At the r²SCAN level, potassium metatantalate (Pm-3m) (cubic perovskite structure, in tension along [100], other stresses relaxed) shows a length of the most stretched Ta–O bond at 0% tensile strain of 1.995 angstrom.